Simulation summary

With rev-vdW-DF2, we obtain for HBr adsorbed on Al₃Sc(111) exposing both Al and Sc atoms (remark: some starts fell apart, so it may be short-lived) a d_min(Br–Sc), adsorbate Br to surface Sc of 2.93 Å and a r(Br–H) within the adsorbate of 1.45 Å.